r²SCAN run on an extra Pt atom in hydrogenated amorphous silicon carbonitride (SiCN:H) with 39% H, charge +3, mean over cells' lowest sites (remark: this method missed its lab check; the glass is a bond-switching model; charge or spin leaves the guest in some cells) finished: nearest-neighbour distance from Pt = 1.87 angstrom